Computed values

| compound | space group | method | remark | ΔE_f^RPA [eV/atom] |
|---|---|---|---|---|
| B2 FeCo | Pm-3m | the RPA on formation and cohesion (on r2SCAN's orbitals) | from ferromagnetic hcp Co | -0.11 |
| Cu8As | I4/mmm | the RPA on formation and cohesion (on r2SCAN's orbitals) | from grey As | 0.00 |
| Ti2ZnN MAX phase | - | the RPA on formation and cohesion (on r2SCAN's orbitals) | from hcp Ti | -1.03 |
| Ti5CN4 | R-3m | the RPA on formation and cohesion (on r2SCAN's orbitals) | from hcp Ti | -1.61 |